DFT results

crystal	space group	case	functional	remark	result
WPd8	I4/mmm	-	TASK	-	N(E) within ~0.2 eV of E_F 0.652 states/eV per atom
La2Pt2In	P4/mbm	-	DFT-r2SCAN	doubtful	N(E) within ~0.2 eV of E_F 0.527 states/eV per atom
NbO2	P2_1/c	(001) facet, 7.6 Å thick film	DFT (LDA)	-	N(E) within ~0.2 eV of E_F 0.407 states/eV per atom
TiAu	-	(100) film, thickness of about 14 Å, with substitution of the outermost Au by Cu	HSE12s	-	N(E) within ~0.2 eV of E_F 0.456 states/eV per atom; near-E_F spin polarization 0.38 %; maximum local spin moment 1.537 μ_B
Y5Ir4Ni	P4/mmm	(101) facet, 9.8 Å thick film	BEEF-vdW	-	N(E) within ~0.2 eV of E_F 0.658 states/eV per atom
YAg2Al	Fm-3m	(110) facet, 4.8 Å thick film	DFT-HSE06	-	N(E) within ~0.2 eV of E_F 0.346 states/eV per atom
CoPt3	R-3m	(11-20) facet, 4.1 Å thick film	DFT-r2SCAN	-	N(E) within ~0.2 eV of E_F 0.862 states/eV per atom; near-E_F spin polarization -62.67 %; maximum local spin moment 2.246 μ_B
Mg2YIn3	Cmmm	-	DFT-r2SCAN	-	N(E) within ~0.2 eV of E_F 0.397 states/eV per atom
HfZr2Ti2N5	Immm	(001) facet, 15.6 Å thick film	r²SCAN+SOC	doubtful	N(E) within ~0.2 eV of E_F 0.440 states/eV per atom
Ti3Ru2Au	P4/mmm	(101) facet, 11.6 Å thick film	WC	-	N(E) within ~0.2 eV of E_F 0.853 states/eV per atom
Nb2IrPd	-	(110) film, thickness of about 8 Å, with substitution of the outermost Nb by Ta	DFT-PBEsol	-	N(E) within ~0.2 eV of E_F 0.850 states/eV per atom
TaNbSn	I4mm	(100) facet, 5.3 Å thick film	r²SCAN+SOC	-	N(E) within ~0.2 eV of E_F 0.880 states/eV per atom
Zr4Al	I4/m	-	r²SCAN-L	-	N(E) within ~0.2 eV of E_F 1.258 states/eV per atom
face-centered cubic Ag	-	(311) facet, 4.9 Å thick film	DFT-PBEsol	-	N(E) within ~0.2 eV of E_F 0.268 states/eV per atom
Hf3Pd5	P4/mmm	(110) facet, 12.0 Å thick film	WC	-	N(E) within ~0.2 eV of E_F 0.572 states/eV per atom
In8Sn	I4/mmm	(110) facet, 20.4 Å thick film	MS-B86bl	doubtful	N(E) within ~0.2 eV of E_F 0.449 states/eV per atom
LaRhNiSnAs	P4/nmm	(100) facet, 8.6 Å thick film	DFT (LDA)	-	N(E) within ~0.2 eV of E_F 0.770 states/eV per atom
YNi4GaAl2	R-3m	(11-20) surface, 4.0 Å film	DFT-PBEsol	-	N(E) within ~0.2 eV of E_F 0.745 states/eV per atom
WRh	-	(110) film, about 8 Å thick ({100} on the underlying cubic axes), with Ni for the outermost Rh	DFT-r2SCAN	-	N(E) within ~0.2 eV of E_F 0.665 states/eV per atom
FePt4Pd4	I4/mmm	-	MS1	-	N(E) within ~0.2 eV of E_F 0.955 states/eV per atom; near-E_F spin polarization -6.61 %; maximum local spin moment 3.503 μ_B
Ba2TaS2Se2	I4/mmm	(100) surface, 9.5 Å film	DFT-r2SCAN	-	N(E) within ~0.2 eV of E_F 0.330 states/eV per atom
Cu3Sn	-	(001) film, roughly 10 angstroms thick	DFT-HSE06	-	N(E) within ~0.2 eV of E_F 0.279 states/eV per atom
MgPt2Al	I4/mmm	(100) facet, 4.1 Å thick film	vdW-DF-cx	doubtful	N(E) within ~0.2 eV of E_F 0.475 states/eV per atom
PuSb	Fm-3m	(001) surface, 15.4 Å film	DFT-r2SCAN	-	N(E) within ~0.2 eV of E_F 1.169 states/eV per atom; near-E_F spin polarization 94.59 %; maximum local spin moment 5.140 μ_B